Calculated properties

Within r²SCAN, Y3PdIn2Al3 (No. 189) is found to have an Im ε_inter at ħω = 0.5 eV of 38, an Im ε_inter at ħω = 0.75 eV of 31, an Im ε_inter at ħω = 1 eV of 21, an Im ε_inter at ħω = 1.25 eV of 23, an Im ε_inter at ħω = 1.5 eV of 28 and an Im ε_inter at ħω = 2 eV of 19. Ti3Pt2Ga (No. 123) was studied in r²SCAN, where its absorption cross section per unit volume of a small sphere in water from 400 to 700 nm equals 13 μm²/μm³ and its absorption cross section per unit volume of a small sphere in water from 700 to 1350 nm equals 4.1 μm²/μm³. Nd3S4 (No. 220) was studied in r²SCAN, where its Drude plasma frequency equals 2.51 eV, its square root of the mean-square Fermi velocity equals 2.78 ×10⁵ m/s and its figure of merit ρ0λ equals 22.8 ×10⁻¹⁶ Ω m². YCrF5 (No. 14) was studied in r2SCAN+U, where its volume per atom equals 17.1 Å³ per atom.